DFT results

| Formula | Symmetry | observed | Functional | Shear modulus [GPa] | Modulus of elasticity in tension [GPa] | Poisson's ratio σ | Mass density [g cm⁻³] | Bulk modulus of elasticity [GPa] | Elastic anisotropy (universal index) |
|---|---|---|---|---|---|---|---|---|---|
| BaYAu2Ge2 | P-3m1 | - | DFT (r2SCAN) | 32.4 | 84.3 | 0.30 | 8.71 | 65.4 | 1.1 |
| Ta3RhAl2C | Fd-3m | - | DFT (r2SCAN) | 159 | 389 | 0.22 | 11.9 | 234 | 0.00 |
| Cs3Nb2Br9 | P6_3/mmc | - | r²SCAN+rVV10 | 9.3 | 23.4 | 0.26 | 4.67 | 16.2 | 0.11 |
| LaZnAsN | R3m | - | DFT (r2SCAN) | 22.0 | 60.2 | 0.37 | 5.86 | 74.7 | 1.3 |
| ScPdCuIn | F-43m | - | DFT (r2SCAN) | 41.3 | 111 | 0.35 | 8.11 | 119 | 1.7 |
| K3Na2SnP3 | Cmce | - | r²SCAN+rVV10 | 14.9 | 37.4 | 0.26 | 2.55 | 25.9 | 0.47 |
| RhNbO4 | I4_1md | - | DFT (r2SCAN) | 89.0 | 238 | 0.34 | 6.41 | 240 | 2.4 |
| BaSr3Nb4O12 | P4/mmm | - | DFT (r2SCAN) | 90.2 | 232 | 0.29 | 6.01 | 182 | 0.35 |
| CaTaNbIr2 | I-4m2 | - | DFT (r2SCAN) | 56.8 | 152 | 0.34 | 11.3 | 160 | 0.12 |
| NiCu4Ga | C2/m | - | DFT (r2SCAN) | 52.8 | 143 | 0.36 | 9.09 | 165 | 2.5 |
| Yb2Pd3Ge5 | Ibam | density = 9.23 g/cm³ (U2Co3Si5 type, 298 K, X-ray density, powder XRD Rietveld) | DFT (r2SCAN) | 33.5 | 90.7 | 0.35 | 9.22 | 102 | 0.35 |
| BiMgGa2O6 | C2/c | - | DFT (r2SCAN) | 53.3 | 140 | 0.31 | 6.23 | 118 | 0.52 |